DFT results

Compound; Space group; Method; Formation energy from the elements [eV per atom]; expt.
LaVO3; Imma; r²SCAN; -3.29; -
Cs₂HfS₃; C2/m; r2SCANh; -1.71; -
Ba₂Bi₂O₅; P2₁/m; HSE06; -1.93; -
Ta₅B₄C₂; Immm; PBE; -0.70; -
Ti₃RhN; Cmcm; PBEsol; -1.17; -
HfPdSi; Pnma; r²SCAN; -0.98; -
B₃PO₃; Amm2; r²SCAN; -1.72; -
PbMnTeO6; P312; r2SCAN+U; -1.53; -
cubic CsPbF₃; Pm-3m; PBE0; -2.57; -
Cs₂TeI₆; Fm-3m; HSEsol; -0.90; -
RbXeF₅; Imm2; r²SCAN; -1.34; -
Zr₂Cu₃Be₁₄; R-3m; r²SCAN; -0.22; -
V₂FeB₆; R-3m; r²SCAN; -0.55; -
MnGeO₄; Cmmm; r2SCAN+U; -1.88; -
Nb₂RuB₂H; P4/mbm; r²SCAN; -0.55; -
PtSe₂Br₆; P-1; r2SCAN+rVV10; -0.26; -
ScMn4Al8; I4/mmm; r²SCAN; -0.34; -
Gd₃SiSe₂; Immm; r2SCAN+rVV10; -1.73; -
Ti₃Ga; Pm-3m; r²SCAN; -0.33; -
Fe₅Be₂P; I4/mmm; r²SCAN; -0.06; -
TlI3Cl6; R-3; r²SCAN; -0.43; -
PbGeF₆; Fm-3m; r²SCAN; -2.64; -
K₃Sc₂Sb₃; C2/m; r²SCAN; -0.80; -
UNI2; Immm; r2SCAN+rVV10; -1.14; -
Ti2O3; Immm; PBEsol; -3.02; Ti2O3 (β, R-3c): formation enthalpy = -1520.9 kJ/mol (298 K)
V₃O₄; Cmmm; r2SCAN+U; -2.33; -
LiSrTeF; P4/nmm; r²SCAN; -2.56; -
MnAuGe; P4/nmm; r²SCAN; -0.02; -
ordered CsSn₀.₅Ge₀.₅Br₃; Fm-3m; r2SCAN+rVV10; -1.29; -
Li₂CuInAs₂; I-42d; r2SCAN+rVV10; -0.47; -
KCrO₂; R3m; r²SCAN; -2.13; -
YCo2B6; Cmmm; PBE; -0.31; -